With DFT (PBEsol), we obtain for Fe2Co5Ni2Si in No. 123 a density of states within about 0.2 eV of the Fermi energy of 1.092 states/eV per atom, a near-EF spin polarization of -55.18 % and a largest single-site spin moment (m_max) of 2.448 μ_B.
With HISS, we obtain for a (001)-oriented surface of γ-manganese dioxide in No. 12 (19.6-Å-thick slab) (remark: not the ground state) a magnetic moment per atom of 1.0 μB per atom.
With HSE06 hybrid DFT, we obtain for Mg3Y3PdGa2 in P31m a density of states within about 0.4 eV of the Fermi energy of 0.574 states/eV per atom.
With DFT (PBEsol), we obtain for a neutral Ta vacancy (V(Ta)) in a sheet of Ta2MoS5Se (36-atom supercell) a density of states within about 0.4 eV of the Fermi energy of 0.565 states/eV per atom, a near-EF spin polarization of -1.45 %, a net spin magnetic moment per cell of 1.772 μ_B and a largest single-site spin moment (m_max) of 0.251 μ_B.